[PBEsol] MnFeCo6 (space group Pmmm) (remark: doubtful): density of states within about 0.4 eV of the Fermi level = 1.432 states/eV per atom, spin polarisation near the Fermi level = -22.87 %, largest spin moment on one atom = 1.934 μB, energy relative to the Cmmm order = -0.355 meV/atom
[r²SCAN-L] MoTi2SnS8 (space group P3m1, trigonal): density of states within about 0.4 eV of the Fermi level = 0.300 states/eV per atom
[PBEsol] CaCu2O3 (space group Pmmn, orthorhombic), uniaxial strain ∥ [100]: +1.5%: density of states within about 0.4 eV of the Fermi level = 0.284 states/eV per atom, energy relative to the unstrained cell = 1.260 meV/atom, uniaxial stress, positive in tension = 2.210 GPa
[GAM] BaLaP2O8 (space group P-3m1, trigonal): density of states within about 0.4 eV of the Fermi level = 0.860 states/eV per atom
[TM] ReWMo2Se8 (space group Imm2, orthorhombic): density of states within about 0.4 eV of the Fermi level = 0.235 states/eV per atom
[SCAN] Pd3Ni3GeSi5 (space group P4mm, tetragonal): density of states within about 0.4 eV of the Fermi level = 0.283 states/eV per atom
[r²SCAN+rVV10] Zr3HfSe2Te6 (space group P2/m, monoclinic): density of states within about 0.4 eV of the Fermi level = 0.210 states/eV per atom
[MGGAC] Sc7Ni2Te2 (space group Imm2), +3% uniaxial strain along [100]: density of states within about 0.4 eV of the Fermi level = 0.778 states/eV per atom
[LDA] MnCo2Al3 (space group I4/mmm, tetragonal): density of states within about 0.4 eV of the Fermi level = 0.682 states/eV per atom, spin polarisation near the Fermi level = -41.25 %, largest spin moment on one atom = 1.297 μB
[HSE06] TiSn3S7Te (space group P3m1), -1.2% uniaxial strain along [11-20] (remark: doubtful: the average over energy may be far from the value at the Fermi level itself, and can even change the other way): density of states within about 0.4 eV of the Fermi level = 0.142 states/eV per atom
[r2SCAN] Fe9Co2Pd (space group P4/mmm): density of states within about 0.4 eV of the Fermi level = 0.499 states/eV per atom, spin polarisation near the Fermi level = -48.73 %, shear modulus (Hill average) = 91.54 GPa, Young's modulus (Hill average) = 235.8 GPa, elastic constant C11 = 311.2 GPa, elastic constant C12 = 97.60 GPa
[vdW-DF-C09] La2YNi9 (space group R-3m, rhombohedral), under +3.38% shear between [0001] and [1-100]: density of states within about 0.4 eV of the Fermi level = 1.000 states/eV per atom
[LAK] Pd5Bi (space group Cmme, orthorhombic): density of states within about 0.4 eV of the Fermi level = 0.659 states/eV per atom
[r2SCAN] Ta6W5Nb (space group Immm, orthorhombic), -1.5% biaxial strain parallel to (001): density of states within about 0.4 eV of the Fermi level = 0.820 states/eV per atom, mean in-plane stress, positive in tension = -5.266 GPa
[OFR2] TaMoSi2C4 (space group P3m1), P3m1 order with 20% unlike pairs: density of states within about 0.4 eV of the Fermi level = 0.389 states/eV per atom
[LDA] TaV3B4 (space group Cm, monoclinic), ordered variant in Imm2: density of states within about 0.4 eV of the Fermi level = 0.314 states/eV per atom
[rMS-RPBEl] G-phase MnAl12, -1.5% biaxial strain parallel to (001): density of states within about 0.4 eV of the Fermi level = 0.275 states/eV per atom, energy relative to the unstrained cell = 5.299 meV/atom, mean in-plane stress, positive in tension = -3.506 GPa
[TASK] ZrCr2Pd9 (space group P4/mmm, tetragonal): density of states within about 0.4 eV of the Fermi level = 0.838 states/eV per atom, spin polarisation near the Fermi level = 40.68 %, largest spin moment on one atom = 3.770 μB
[HSE06] W2Pb2S5Se3 (space group P3m1), at 1 GPa: density of states within about 0.4 eV of the Fermi level = 0.245 states/eV per atom
[HSE06] Ta3FePt (space group Cmme, orthorhombic): density of states within about 0.4 eV of the Fermi level = 0.602 states/eV per atom, spin polarisation near the Fermi level = -11.84 %, largest spin moment on one atom = 3.060 μB
[TM] Ir3Fe3Pd (space group Cmcm, orthorhombic), under 9 GPa: density of states within about 0.4 eV of the Fermi level = 0.987 states/eV per atom, largest spin moment on one atom = 2.647 μB
[r2SCAN] Zr3Co3Zn2Hg (space group Amm2, orthorhombic), -1.5% biaxial strain parallel to (001): density of states within about 0.4 eV of the Fermi level = 0.687 states/eV per atom, spin polarisation near the Fermi level = -10.90 %, largest spin moment on one atom = 1.575 μB
[HSE06] Fe5Co6Pb (space group Immm): density of states within about 0.4 eV of the Fermi level = 0.114 states/eV per atom, spin polarisation near the Fermi level = 83.04 %, largest spin moment on one atom = 3.325 μB
[TASK] Ni2Ir2GeSi (space group P4/mmm): density of states within about 0.4 eV of the Fermi level = 0.577 states/eV per atom